Simulation summary

Within r²SCAN+rVV10, the reaction NH3(g) + CH3* → NH2* + CH4(g) (exchange with a surface group; the molecule's H atom bonds to the surface group's C atom, and the rest of the molecule stays on the surface) at a surface In atom on otherwise clean InN(11-20) surface (N-H at a neighbouring site, 1.40 nm² periodic surface cell) is found to have a q_Bader of the reacting In atom at the TS of 1.56 e, a q_Bader of the reacting C atom at the TS of -0.44 e, a q_Bader of the reacting N atom at the TS of -1.20 e and a q_Bader of the reacting H atom at the TS of 0.35 e.
An O atom (bonded to 2 In and 1 Zn; 3.34 Å from the defect) at an O vacancy (charge +2; the missing O was bonded to 2 In and 1 Zn; nearest metals In at 2.3 Å, Zn at 2.4 Å, In at 2.6 Å, Zn at 2.9 Å and In at 3.1 Å) in a-In–Ga–Zn–O with cation ratio In:Ga:Zn = 4:1:1 was studied in r²SCAN (remark: not checked against measurements; a learned potential made the glass; without the cell's charged background, about 0.2 eV higher per unit of positive charge; with the core hole its sign may differ), where its ΔEB(O 1s, initial state) with respect to the pristine-film O average equals 0.28 eV and its ΔEB(O 1s, initial state) with respect to the same site in the defect-free cell equals 0.30 eV.
a Si monovacancy near the interface between Al2O3 and Si(001) (4.6 Å into the Si from interface 1, upper (001) face of Si against Al2O3, site bonded to 4 Si, EF at the Si VBM, vs. Si) was studied in r²SCAN (remark: one site in one model; a nearby site is lower; a lower state of another sort isn't counted; includes a wider rearrangement of the stack; not converged with the cell's size; not checked against measurements), where its ΔHf (q = 0) equals 3.23 eV and its ΔHf (q = -1) equals 3.95 eV.
An F atom (bonded to 3 Mo of the surface; one of 3 alike) of reacted ClF3 (split into Cl (on Mo) and 3 × F (on Mo)) on bare (110)-oriented molybdenum surface (areal coverage of 0.89 per square nanometer) was studied in RPBE ΔSCF on r²SCAN+rVV10 geometries (remark: not checked against measurements; other products may be lower), where its ΔEB(F 1s) + Φ(adsorbate-free surface), relative to the average over 3 F bonded to Cl in gaseous ClF3 equals -3.96 eV.
Within PBEsol on r²SCAN geometries, Be diffusion via vacancies in cubic PtAl2 in Fm-3m (substituting for Al, as a complex with a vacant Al site) (remark: not checked against measurements; activation energies built on it missed their lab check) is found to have a barrier to long-range 3D migration of 0.87 eV and an energy of the highest solute–vacancy exchange transition state above the lowest-energy solute–vacancy pair of 0.87 eV.
Within rev-vdW-DF2, an ordered monolayer of the alcohol C10H5F17O (R-OH → RO* + H*, R = 1H,1H,2H,2H-perfluorodecyl, H* on a surface anion) on bare anatase TiO2(101) (2.58 molecules per nm², 1 per cell) (remark: this kind of calculation missed its lab check; such changes were mostly too negative; protons moved, so the layer isn't quite the equation's product) is found to have a work function change upon coating (vacuum level shift, no band bending) of -0.93 eV.
Within transition-state theory with Eckart tunneling on CCSD(T)//ωB97X-D3(BJ), the gas-phase proton-transfer reaction SiF4 + PH3 → PH2SiF3 + HF (remark: the same calculation in ωB97M-V missed its lab check on rates) is found to have a log10 rate constant (cm3 molecule-1 s-1, 100 °C, high-P limit) of -48.5, a log10 rate constant (cm3 molecule-1 s-1, 200 °C, high-P limit) of -41.0, a log10 rate constant (cm3 molecule-1 s-1, 300 °C, high-P limit) of -36.1 and a log10 rate constant (cm3 molecule-1 s-1, 400 °C, high-P limit) of -32.5.
SiH/Si-terminated Mo3Si(110) with an O precoverage of 5.9 nm⁻² (surface cell area 1.35 nm²) was studied in RPBE//rev-vdW-DF2 (remark: the same calculation in rev-vdW-DF2 missed its lab check on clean surfaces), where its E_f (vs. SiH4(g), H2(g)) equals -0.18 eV.
cubic RuSi in Pm-3m (sheared along [100] on (001), cell otherwise free to relax) was studied in r²SCAN (remark: not checked against measurements; in r2SCAN an instability sets in before the peak), where its γ_eng at τ_peak equals 31.5 %.
Within RPBE on rescaled rev-vdW-DF2 geometries, Hf in place of one Sc atom in the top plane of the Sc-terminated ScSi(010) surface (axes c < a < b) (remark: the same calculation in rev-vdW-DF2 missed its lab check on pure metals; run without spin, though it may be magnetic) is found to have an E_f(Hf_Sc) with respect to solid Hf and Sc of 0.81 eV.
Within HSE06, a pair made of substitutional Cd on the Ga site and the Li interstitial in wurtzite GaN (charge +1, spin 1/2, about Cs symmetry, nucleus: Ga with 4 N at 1.94 to 1.95 Å, 1.95 Å from the atom with the most spin) is found to have an e²qQ/h for ⁶⁹Ga of 10.4 MHz, an asymmetry parameter of the electric-field-gradient (EFG) tensor of 0.41, a local spin population from Voronoi analysis of -0.005 electrons, a l = 0 projected spin population in the atom's PAW sphere of -0.005 electrons, a site-projected net spin of p character (PAW sphere) of -0.008 electrons and an integrated d spin density inside the atomic PAW sphere of 0.009 electrons.
Within HSE06 on r²SCAN+rVV10 geometries, m-Hf0.5Zr0.5O2 (P21/c) with 6.25% Se on the anion sublattice (0 GPa, Hf16Zr16O60Se4 quasirandom supercell, single configuration) (remark: not checked against measurements) is found to have a HOMO energy relative to the polar Pca2_1 phase, anion-aligned of 0.07 eV and a conduction band minimum relative to that of the polar Pca21 phase (aligned at the anions) of -0.06 eV.
Within GGA-PBEsol, Ag2 cluster on Rh(111) (lowest-energy isomer identified, without surface reaction) (remark: the same calculation in r2SCAN+rVV10 missed its lab check) is found to have a −E_form per atom of the adsorbed cluster, relative to isolated adatoms (positive = stable) of 0.09 eV, an adatom detachment energy (one atom, final state an isolated adatom) of 0.17 eV, a formation energy per atom with respect to bulk metal of 0.21 eV and an Eb = (E_slab + n E_atom − E_cluster/slab)/n of 2.88 eV.
The reaction SiH2Cl2 → SiH2Cl* + Cl* (dissociative adsorption) on bare Ge(100) with asymmetric dimers in a p(2×2) arrangement (1.28 nm² surface cell) was studied in r²SCAN+rVV10 (remark: this method missed its lab check on barriers; a barrierless path may exist), where its activation energy with respect to the adsorbed reactant equals 0.24 eV, its apparent barrier referenced to separated reactants equals -0.21 eV, its reverse activation energy equals 1.18 eV and its max(Ej − Ei) over all states i and later states j of the reaction path equals 0.24 eV.
the reaction Ru(Me-amd)2(CO)2* → Ru(Me-amd)2(CO)* + CO* on Ru(0001) precovered with 15.7 Zn per nm² (1.59 nm² cell, Me-amd: N,N'-dimethylacetamidinate) was studied in rev-vdW-DF2 (remark: this method missed its lab check on clean surfaces' barriers), where its activation energy from the adsorbed reactant equals 1.18 eV and its apparent activation barrier, referenced to the gas-phase reactant equals 0.60 eV.
Within HISS, an Al vacancy near the interface of SiO2 on the polar faces of Al0.25Ga0.75N (0.6 Å into the Al0.25Ga0.75N from interface 1, the metal face, (0001), of Al0.25Ga0.75N against SiO2, at a site bonded to 3 N + 1 O) (remark: one site in one model; a broken-symmetry spin state; the same calculation in HSE06 missed its lab check) is found to have an effective electron correlation energy, U_eff, of the defect in charge state -1 of 0.73 eV.
An O atom (bonded to 3 Ga at 1.84 to 2.00 Å) in amorphous GaZnO_x (Ga/Zn = 5/1) (melt-quench model no. 5, without defects) was studied in r²SCAN (remark: such values missed their lab check; a learned potential made the glass), where its NQCC C_Q for ¹⁷O equals 5.53 MHz and its EFG tensor asymmetry equals 0.76.
Al(C2H5)3 adsorbed on Al-terminated NiAl(100) was studied in rev-vdW-DF2 (remark: this method missed its lab check; some starts fell apart, so it may be short-lived), where its adsorption energy (negative values indicate binding) equals -1.50 eV and its formation energy relative to Al(s), CH4(g) and H2(g) equals 2.90 eV.
Within r²SCAN+rVV10, a freestanding (110)-oriented rutile TiO2 (P42/mnm) film 6 cation layers thick (2×1 surface cell, unpassivated surfaces, 2 Dy_Ti and 1 V_O per 38 Å² supercell, dopants in the first (outermost) cation layer) (remark: not checked against measurements; includes a lasting rearrangement of the host; the k-mesh can miss a band edge; 4f levels left out) is found to have a vacuum level on the side nearer the dopants minus the valence band edge energy of 7.08 eV, an ionisation potential of the surface furthest from the dopants of 7.58 eV, a depth of the conduction band minimum below the vacuum level of the face near the dopants of 4.81 eV, an electron affinity of the far surface of 5.32 eV and a calculated electronic band gap (counting any surface states) of 2.27 eV.
an interstitial metal atom, Ag, in organosilicate low-k dielectric (SiCOH) with [CH3]/[Si] = 2/3 (defect charge 0, ensemble average over cells) was studied in r²SCAN+rVV10 on r²SCAN geometries (remark: not checked against measurements; the glass is a bond-switching model), where its migration barrier over 10 Å from the lowest-energy site equals 0.30 eV.
Within GGA-PBEsol, B at the Σ19 (331)[1-10] symmetric tilt grain boundary in fcc Cu (0.9 solute atoms per nm²) (remark: the same calculation in r2SCAN missed its lab check) is found to have a segregation energy at the most favorable segregation site, referenced to the lowest-energy bulk Cu site (negative means segregation is favorable) of -1.68 eV.
Within optB88-vdW on rev-vdW-DF2 geometries, an ordered monolayer of the amine C4H11N (R-NH2 → RNH2*, R = butyl) on bare tetragonal SrTiO3(001), SrO-ended (4.95 molecules/nm², 3 per cell) (remark: this kind of calculation missed its lab check; such changes were mostly too negative) is found to have a work function change upon coating (vacuum level shift, no band bending) of -0.31 eV.
Within r²SCAN, cation–anion codoped Pca2₁ Hf0.5Zr0.5O2 (Al on 6.25% of cation sites, Cl on 3.12% of anion sites) (zero stress, single Hf15Zr15Al2O62Cl2 SQS cell, homogeneous polarization switching with polar and spacer layers interchanged) (remark: not checked against measurements) is found to have a transition-state energy for polarization switching, relative to the initial polar state of 35.6 meV per formula unit, an energy difference between the reversed and initial states at fixed dopant positions of 27.2 meV per formula unit and a ferroelectric polarization Ps along c, half of the total reversal 2P_s of 33.4 μC/cm².
Within transition-state theory on HSE06-D3(BJ)//r²SCAN+rVV10, the ligand transfer F* + TaCl5 → Cl* + TaFCl4, which hands Cl to a top La atom (originally bonded to 9 F) on (0001) LaF3 surface (1.33 nm² surface cell) (remark: r2SCAN+rVV10 missed its lab check on barriers; a higher saddle may lie on the way; a lower path may exist; other bonds change too; the products lie above the transition state; the saddle may be that of another motion) is found to have a log10(k/s⁻¹) from the adsorbed state at 150 °C of 4.6, a log10(k/s⁻¹) from the adsorbed state at 250 °C of 6.1 and a log10(k/s⁻¹) from the adsorbed state at 350 °C of 7.2.
interstitial O2 in a-InGaZnO with In:Ga:Zn = 1:1:2 (at a site beside a void where it rests at charge 0 as a triplet O2 molecule, with O bonded to Zn at 2.38 Å, Zn at 2.41 Å, and O bonded to no metal, Fermi level at the conduction band minimum, against O2 gas) was studied in HSE06 (relaxed in HSE06) (remark: a learned potential made the glass; not checked against measurements, and a related check on crystals missed; without dispersion; one site in one model), where its charged-state formation energy (q = 0) equals 1.77 eV, its charged-state formation energy (q = -1) equals 1.12 eV and its charged-state formation energy (q = -2) equals 0.35 eV.
the entrance-channel complex of the gas-phase MoBr4 + SiH2Cl2 → Mo(SiHCl2)Br3 + HBr silylation (triplet state) was studied in PBE0-D3(BJ)//ωB97X-D3(BJ) (remark: not checked against measurements), where its enthalpy at 298 K with respect to the infinitely separated reactants equals -11.8 kJ mol⁻¹.
Within GGA-PBEsol, the band of the bend of OH bonded to Ga and In (the 4th highest in wavenumber of 5 such; one mode per cell) at the reacting site after the step O-SiH2(NEt2)* + H2O → O-SiH2(OH)* + HNEt2 (earlier: SiH2(NEt2)2 binds at O-H and loses NEt2 as HNEt2) on amorphous InGaZnO4 with 6.9 OH per nm² (1.2 nm² cell) (remark: not checked against measurements; one small patch, and a learned potential made the glass; the product may have lower forms; rough, from few k-points) is found to have a total in-plane IR intensity per cell (both components added) of 190 km/mol.
Si2H6* → SiH3SiH2* + H* on Cl-precovered, Si-terminated tetragonal WSi2(112) (8.0 Cl/nm²) (surface cell area 1.24 nm²) was studied in optB88-vdW//rev-vdW-DF2 (remark: the same calculation in rev-vdW-DF2 missed its lab check on clean surfaces' barriers; the surface itself rearranges; the layer rearranges into a lower form than its reference; the layer rearranges into a higher form than its reference, and a lower one may exist; the layer has a lower arrangement that the search missed; the saddle has no imaginary mode on a rigid slab; may include a further rebuilding of the surface), where its reverse activation energy relative to the separately adsorbed products equals 0.26 eV.
Within r²SCAN molecular dynamics, a recoiling P atom in GaP in F-43m (bonded to 4 Ga, 144-atom cell at 0 K, kicked along [-0.2 -1 -0.57], 29° from pointing at a bonded neighbour, on a line that passes 1.1 Å from the Ga atom 2.1 Å ahead, one trajectory after a recoil of 20.6 eV) (remark: may be off, as a trajectory didn't conserve energy well) is found to have a PKA kinetic energy at t = 38.06 fs of 4.08 eV, a PKA kinetic energy at t = 58.69 fs of 0.54 eV, a PKA kinetic energy at t = 85.79 fs of 0.70 eV, a PKA kinetic energy at t = 130.67 fs of 0.05 eV, a PKA kinetic energy at t = 192.72 fs of 0.52 eV and a PKA kinetic energy at t = 289.4 fs of 0.51 eV.
a short-circuited W(110)/Hf0.5Zr0.5O2(001)/W(110) capacitor with a polar Pca2_1 film (8 cation planes thick, ordered alloy, bcc W strained to fit the film, abrupt single-domain model, polarization counted from cubic fluorite, with Ti in place of all the outermost cations at its top interface, polarized away from the top interface) was studied in r²SCAN+rVV10 (remark: not checked against measurements), where its Φn(top interface) − Φn(stoichiometric top interface) equals 0.24 eV.
S on N's site next to Zn on Al's site in wurtzite AlN in P63mc (charge +1, spin 1/2, about Cs symmetry, nucleus: Zn with 3 N at 1.91 to 2.14 Å and 1 S at 2.23 Å, part of the defect, 2.14 Å from the atom with the most spin) was studied in PBEsol on HSE06 geometries (remark: the sign means little, as η is near 1), where its eQV_zz/h (⁶⁷Zn) equals -37.4 MHz.
Within transition-state theory with Eckart tunneling on ωB97M-V//ωB97X-D3(BJ), the gas-phase oxidative-addition pathway from RuH2(PF3)3 + CH3CH2I to RuH2(C2H5)I(PF3)3 (remark: this method missed its lab check on rates; may be far slower at low pressure; backside and radical paths weren't searched) is found to have a log10 rate constant (cm3 molecule-1 s-1, 100 °C, high-P limit) of -26.7, a log10 rate constant (cm3 molecule-1 s-1, 200 °C, high-P limit) of -24.5, a log10 rate constant (cm3 molecule-1 s-1, 300 °C, high-P limit) of -23.0 and a log10 rate constant (cm3 molecule-1 s-1, 400 °C, high-P limit) of -22.0.